Relaxed structures from a DFT study of these cases:
- cleavage on the (101) plane of ZrSi2 (Cmcm); C49 structure, axes c < a < b
- the (101) surface of ZrSi2 (Cmcm); C49 structure, axes c < a < b, a cut that shares one atomic plane's atoms between the two sides, with Si outermost on one side and Zr and Si on the other

They can include metastable forms, forms that only their symmetry keeps from distorting, and reference structures, such as a clean host or a free molecule. Many lattices were held, and may come from another functional. Learned potentials proposed many of the starting structures, and made any amorphous part.

A slab (40 Si and 20 Zr atoms), relaxed in r2SCAN with the first 18 atoms held:
60
Lattice="5.1993 0 0 0 14.8687 0 0 0 25.5" pbc="T T F"
Si 4.51 0.767 11.449
Zr 1.911 1.576 11.449
Zr 4.51 5.859 11.449
Si 1.911 6.668 11.449
Si 1.911 11.148 11.449
Si 4.51 11.155 11.449
Si 0.604 3.714 12.749
Si 3.203 3.72 12.749
Si 3.203 8.201 12.749
Zr 0.604 9.01 12.749
Zr 3.203 13.293 12.749
Si 0.604 14.102 12.749
Si 1.896 0.767 14.049
Zr 4.496 1.576 14.049
Zr 1.896 5.859 14.049
Si 4.496 6.668 14.049
Si 4.496 11.148 14.049
Si 1.896 11.155 14.049
Si 1.879 6.782 6.122
Zr 4.531 5.869 6.414
Si 0.611 12.053 7.176
Si 3.282 8.193 7.321
Si 0.591 14.395 7.259
Si 0.609 3.709 7.6
Si 3.236 3.689 7.608
Zr 0.662 8.979 7.625
Zr 3.222 13.283 7.685
Si 1.995 0.835 8.635
Zr 1.93 5.901 8.841
Zr 4.561 1.54 8.863
Si 4.507 6.71 8.866
Si 4.444 11.101 8.944
Si 1.985 11.122 8.96
Si 0.614 3.722 10.13
Si 3.227 3.718 10.123
Zr 3.204 8.961 10.119
Zr 0.599 13.31 10.076
Si 3.174 14.174 10.144
Si 0.614 8.183 10.154
Si 3.194 14.12 15.344
Si 0.58 3.716 15.375
Si 3.193 3.712 15.368
Si 0.633 8.129 15.354
Zr 3.208 8.993 15.422
Zr 0.603 13.342 15.379
Si 1.822 11.181 16.538
Si 4.499 0.724 16.632
Zr 4.446 5.894 16.635
Si 4.562 11.202 16.554
Zr 1.877 1.534 16.657
Si 1.812 6.599 16.863
Zr 0.585 9.02 17.813
Si 0.571 3.745 17.889
Si 3.198 3.725 17.898
Zr 3.145 13.324 17.873
Si 3.217 7.908 18.239
Si 0.525 14.11 18.177
Si 3.196 10.25 18.322
Zr 4.475 1.566 19.084
Si 1.928 0.652 19.376

A slab (40 Si and 20 Zr atoms), relaxed in r2SCAN with the first 18 atoms held:
60
Lattice="5.1993 0 0 0 14.8687 0 0 0 25.5" pbc="T T F"
Si 4.51 0.767 11.449
Zr 1.911 1.576 11.449
Zr 4.51 5.859 11.449
Si 1.911 6.668 11.449
Si 1.911 11.148 11.449
Si 4.51 11.155 11.449
Si 0.604 3.714 12.749
Si 3.203 3.72 12.749
Si 3.203 8.201 12.749
Zr 0.604 9.01 12.749
Zr 3.203 13.293 12.749
Si 0.604 14.102 12.749
Si 1.896 0.767 14.049
Zr 4.496 1.576 14.049
Zr 1.896 5.859 14.049
Si 4.496 6.668 14.049
Si 4.496 11.148 14.049
Si 1.896 11.155 14.049
Si 4.484 0.669 6.12
Si 1.877 6.62 6.07
Zr 1.932 1.559 6.378
Zr 4.519 5.823 6.388
Si 3.226 10.422 7.106
Si 3.247 8.041 7.256
Si 0.694 14.125 7.318
Si 0.637 3.695 7.526
Si 3.219 3.698 7.534
Zr 0.65 8.958 7.628
Zr 3.277 13.35 7.62
Si 1.919 0.723 8.856
Zr 4.534 1.531 8.855
Zr 1.927 5.884 8.856
Si 4.516 6.701 8.854
Si 1.852 11.192 8.932
Si 4.603 11.183 8.936
Si 0.615 3.713 10.117
Si 3.217 3.712 10.115
Zr 3.207 9.009 10.092
Zr 0.614 13.334 10.104
Si 0.616 8.197 10.153
Si 3.217 14.115 10.153
Si 0.568 3.726 15.32
Si 3.175 3.713 15.321
Zr 3.21 8.946 15.349
Si 0.64 8.085 15.378
Zr 0.617 13.325 15.42
Si 3.238 14.195 15.36
Si 1.971 11.097 16.524
Si 4.424 11.122 16.522
Zr 1.845 1.56 16.645
Zr 4.429 5.878 16.638
Si 4.409 0.871 16.892
Si 1.811 6.521 16.992
Si 3.235 3.632 17.765
Si 0.663 3.845 17.765
Zr 0.593 9.044 17.825
Zr 3.186 13.278 17.813
Si 3.19 8.086 18.049
Si 0.62 14.393 18.245
Si 0.601 12.055 18.31
